Within r²SCAN+U, CaMg6NiO8 in P4/mmm, #123 is found to have a hole mass (in the ab plane) of 1.2 m_e.
Within r²SCAN, RbCuHF6 in P1, #1 is found to have a hole mass (at 5° from [1−10]) of 14 m_e.
Within r²SCAN, ZnAu2(SO4)4 in Fdd2 is found to have a hole mass (along a) of 8.5 m_e, a hole mass (along c) of 15 m_e and a hole mass (along b) of 30 m_e.
Within r²SCAN+rVV10, RbCuCdS2 in Cmme is found to have a hole mass (along b) of 1.1 m_e, a hole mass (along a) of 1.6 m_e and a hole mass (along c) of 2.0 m_e.
Rb2MoO3(SeO3) in Pnma, #62 was studied in r²SCAN, where its hole mass (along a) equals 11 m_e and its hole mass (along b) equals 24 m_e.
Within r²SCAN+rVV10, ScInSnF6 in P3m1, #156 is found to have a hole mass (in the ab plane) of 7.4 m_e and a hole mass (along c) of 4.6 m_e.
Within r²SCAN+U, CoTiTeO6 in P-31c, #163 is found to have a hole mass (in the ab plane) of 5.0 m_e and a hole mass (along c) of 37 m_e.
Cs2KSn2Br7 in I4/mmm, #139 was studied in r²SCAN+rVV10, where its hole mass (in the ab plane) equals 0.11 m_e.
Co(OH)Cl in P6_3mc, #186 was studied in r²SCAN+U+rVV10, where its hole mass (in the ab plane) equals 1.7 m_e.
Within r²SCAN+rVV10, FrEuI3 in Cmcm is found to have a hole mass (along a) of 25 m_e and a hole mass (along c) of 30 m_e.
Within r²SCAN+rVV10, K2CeCl8 in C2/m, #12 is found to have a hole mass (at 7° from the normal to the bc plane) of 3.8 m_e, a hole mass (along b) of 6.2 m_e and a hole mass (at 7° from c) of 16 m_e.
Within r²SCAN+rVV10, C5H8N10 in P2_1, #4 is found to have a hole mass (along c) of 32 m_e.
C15H15F3N2O2S in P-1, #2 was studied in r²SCAN+rVV10, where its hole mass (at 7° from a) equals 7.3 m_e and its hole mass (at 18° from the normal to the ac plane) equals 22 m_e.
Within r²SCAN, Cd7P10 in Fdd2, #43 is found to have a hole mass (along a) of 0.52 m_e, a hole mass (along b) of 0.83 m_e and a hole mass (along c) of 0.89 m_e.
Ag3WO3F3 in R3 was studied in r²SCAN, where its hole mass (in the ab plane) equals 2.4 m_e.
Within r²SCAN, RbNaPtP2 in Cmcm, #63 is found to have a hole mass (along c) of 0.16 m_e, a hole mass (along b) of 3.2 m_e and a hole mass (along a) of 11 m_e.
Within r²SCAN+U, Sr2GdMoO6 in P21/c is found to have a hole mass (at 6° from a) of 4.5 m_e, a hole mass (along b) of 4.7 m_e and a hole mass (at 6° from the normal to the ab plane) of 36 m_e.
PS in P2_1/c, #14 was studied in r²SCAN+rVV10, where its hole mass (along b) equals 0.79 m_e, its hole mass (normal to the bc plane) equals 1.4 m_e and its hole mass (along c) equals 3.7 m_e.
Within r²SCAN+rVV10, Cs6AlSb3 in P2_1/m, #11 is found to have a hole mass (at 4° from the normal to the ab plane) of 1.2 m_e, a hole mass (along b) of 1.5 m_e and a hole mass (at 4° from a) of 1.9 m_e.
Ca2LaAgSe4 in P2/m, #10 was studied in r²SCAN+rVV10, where its hole mass (along b) equals 0.56 m_e, its hole mass (along [101]) equals 0.88 m_e and its hole mass (along [10−1]) equals 13 m_e.
Within r²SCAN, SrNdAl3O7 in Cmm2, #35 is found to have a hole mass (along c) of 2.7 m_e, a hole mass (along b) of 6.7 m_e and a hole mass (along a) of 45 m_e.
Li2HfZrO2N2 in P4/mmm, #123 was studied in r²SCAN, where its hole mass (in the ab plane) equals 0.25 m_e and its hole mass (along c) equals 0.93 m_e.
Within r²SCAN, Na2BiPuO6 in R3, #146 is found to have a hole mass (in the ab plane) of 2.6 m_e and a hole mass (along c) of 0.66 m_e.
Within r²SCAN+U, BaUMoO6 in C2/c is found to have a hole mass (at 8° from a) of 2.0 m_e, a hole mass (at 8° from the normal to the ab plane) of 7.6 m_e and a hole mass (along b) of 33 m_e.
Within r²SCAN+rVV10, Rb2Pd3Se4 in Fmmm, #69 is found to have a hole mass (along b) of 1.1 m_e, a hole mass (along c) of 1.3 m_e and a hole mass (along a) of 4.3 m_e.
Within r²SCAN, LiSnSbS4 in Imma, #74 is found to have a hole mass (along c) of 0.54 m_e, a hole mass (along b) of 1.8 m_e and a hole mass (along a) of 2.2 m_e.
Within r²SCAN+U, Li2NiTiO4 in P2/m, #10 is found to have a hole mass (along b) of 0.97 m_e and a hole mass (at 5° from a) of 24 m_e.
Li5Nb6O18 in P1, #1 was studied in r²SCAN, where its hole mass (at 22° from [1−10]) equals 15 m_e, its hole mass (at 19° from the normal to the bc plane) equals 26 m_e and its hole mass (at 12° from c) equals 33 m_e.
Fr2S3 in Cmc2_1, #36 was studied in r²SCAN+rVV10, where its hole mass (along c) equals 4.8 m_e, its hole mass (along a) equals 6.2 m_e and its hole mass (along b) equals 16 m_e.
Within r²SCAN, AgAl2O2(PO4) in C2/c, #15 is found to have a hole mass (at 5° from c) of 5.3 m_e, a hole mass (along b) of 8.7 m_e and a hole mass (at 5° from the normal to the bc plane) of 12 m_e.
Cs3BiCl6 in C2/c, #15 was studied in r²SCAN+rVV10, where its hole mass (along c) equals 1.9 m_e.
W2O3(PO4)2 in P2_1/m, #11 was studied in r²SCAN, where its hole mass (at 2° from [10−1]) equals 5.3 m_e, its hole mass (along b) equals 7.3 m_e and its hole mass (at 2° from [101]) equals 11 m_e.